{"formula": "a-InGaZnO4 obtained at a quenching rate of 3 K ps⁻¹", "case": "O atom (bonded to 2 In, 1 Ga and 1 Zn; 3.02 Å from the defect) at an O vacancy holding one H (charge +1; as H on metal; the missing O was bonded to 2 In and 1 Ga; nearest metals Ga at 1.9 Å, In at 2.0 Å, In at 2.4 Å, Ga at 3.3 Å and Zn at 3.4 Å)", "xc": "HSE06 on r²SCAN geometries", "remark": "such values missed their lab check; a learned potential made the glass", "quadrupole coupling C_Q of ¹⁷O [MHz]": -2.72}